Simulation summary

| compound | symmetry | theory | result |
|---|---|---|---|
| Mg₄Ag₃Sn | R3̄m, no. 166 | r2SCAN | minimum magnesium–silver bond distance d_min 2.79 angstrom; minimum magnesium–tin bond distance d_min 2.97 angstrom |
| Ga(SeH)Se | Pna2₁, no. 33 | r2SCAN | minimum hydrogen–selenium bond distance d_min 1.48 angstrom; minimum gallium–selenium bond distance d_min 2.34 angstrom |
| LaGaSe₂ | Cm, no. 8 | r2SCAN+rVV10 | minimum gallium–selenium bond distance d_min 2.47 angstrom; minimum lanthanum–selenium bond distance d_min 3.09 angstrom |
| La₂Ag₅Zn₅ | Pmmm, no. 47 | r2SCAN | shortest Zn–Zn bond length 2.69 angstrom; minimum silver–zinc bond distance d_min 2.73 angstrom; minimum lanthanum–silver bond distance d_min 3.11 angstrom |
| Ti₃MoC₃ | Cmcm, no. 63 | r2SCAN | minimum titanium–carbon bond distance d_min 2.06 angstrom; minimum molybdenum–carbon bond distance d_min 2.17 angstrom |
| Y₃FeGa₃Sn₂ | P6̄2m, no. 189 | r2SCAN | minimum iron–gallium bond distance d_min 2.65 angstrom; minimum yttrium–iron bond distance d_min 2.79 angstrom; minimum gallium–tin bond distance d_min 2.94 angstrom |
| Rb₅TlCl₆ | C2/m, no. 12 | r2SCAN+rVV10 | minimum thallium–chlorine bond distance d_min 3.23 angstrom; minimum rubidium–chlorine bond distance d_min 3.25 angstrom |
| MgIr2O6 | P321 | r2SCAN | minimum iridium–oxygen bond distance d_min 1.95 angstrom; minimum magnesium–oxygen bond distance d_min 1.98 angstrom |
| AgF | P6₃/mmc, no. 194 | r2SCAN | minimum silver–fluorine bond distance d_min 2.38 angstrom |
| Mg₅In | Cmmm, no. 65 | r2SCAN | minimum magnesium–indium bond distance d_min 3.12 angstrom; shortest Mg–Mg bond length 3.14 angstrom |
| Rb₂MgThTe₄ | P2/m, no. 10 | r2SCAN+rVV10 | minimum magnesium–tellurium bond distance d_min 3.05 angstrom; minimum thorium–tellurium bond distance d_min 3.12 angstrom; minimum rubidium–tellurium bond distance d_min 3.57 angstrom |
| V₃Mn₂Al₃ | Immm, no. 71 | r2SCAN | minimum vanadium–manganese bond distance d_min 2.55 angstrom; minimum manganese–aluminum bond distance d_min 2.57 angstrom; shortest V–V bond length 2.67 angstrom; shortest Al–Al bond length 2.68 angstrom |
| SrCoIrGe2 | I-4m2 | r2SCAN | minimum cobalt–germanium bond distance d_min 2.41 angstrom; minimum iridium–germanium bond distance d_min 2.41 angstrom; minimum strontium–germanium bond distance d_min 3.26 angstrom |
| Hf2TiNi9 | P4/mmm | r2SCAN | shortest Ni–Ni bond length 2.52 angstrom; minimum titanium–nickel bond distance d_min 2.52 angstrom; minimum hafnium–nickel bond distance d_min 2.59 angstrom |
| MgCoP₂O₇ | P1̄, no. 2 | r2SCAN+U | minimum phosphorus–oxygen bond distance d_min 1.50 angstrom; minimum cobalt–oxygen bond distance d_min 2.00 angstrom; minimum magnesium–oxygen bond distance d_min 2.03 angstrom |
| C9H12N4S | P-1 | r2SCAN+rVV10 | minimum hydrogen–nitrogen bond distance d_min 1.04 angstrom; minimum carbon–hydrogen bond distance d_min 1.08 angstrom; minimum carbon–nitrogen bond distance d_min 1.30 angstrom; minimum carbon–sulfur bond distance d_min 1.68 angstrom |
| Sn₂OBrF | Cmme, no. 67 | r2SCAN | minimum tin–oxygen bond distance d_min 2.25 angstrom; minimum tin–fluorine bond distance d_min 2.49 angstrom; minimum tin–bromine bond distance d_min 3.18 angstrom |
| Pd₆Sb₂As | P6̄2m, no. 189 | r2SCAN | minimum palladium–arsenic bond distance d_min 2.59 angstrom; minimum palladium–antimony bond distance d_min 2.66 angstrom |
| Ni₉PdAl₂ | P4/mmm, no. 123 | r2SCAN | minimum nickel–aluminum bond distance d_min 2.49 angstrom; shortest Ni–Ni bond length 2.49 angstrom; minimum nickel–palladium bond distance d_min 2.52 angstrom |
| CsCr₃O₈ | Pnma, no. 62 | r2SCAN+U | minimum chromium–oxygen bond distance d_min 1.59 angstrom; minimum cesium–oxygen bond distance d_min 2.99 angstrom |
| SrZn2Al6 | P4/mmm | r2SCAN | shortest Zn–Zn bond length 2.61 angstrom; minimum zinc–aluminum bond distance d_min 2.63 angstrom; shortest Al–Al bond length 2.85 angstrom; minimum strontium–zinc bond distance d_min 3.18 angstrom |
| K2PuBr2Cl4 | C2/m | r2SCAN+rVV10 | minimum plutonium–chlorine bond distance d_min 2.59 angstrom; minimum plutonium–bromine bond distance d_min 2.75 angstrom; minimum potassium–chlorine bond distance d_min 3.19 angstrom |
| PdPt2Sn4 | R-3m | r2SCAN | minimum platinum–tin bond distance d_min 2.66 angstrom; minimum palladium–platinum bond distance d_min 2.74 angstrom; minimum palladium–tin bond distance d_min 2.81 angstrom |
| HoCuAs₂ | P4/nmm, no. 129 | r2SCAN | minimum copper–arsenic bond distance d_min 2.49 angstrom; shortest As–As bond length 2.73 angstrom; minimum holmium–arsenic bond distance d_min 2.92 angstrom |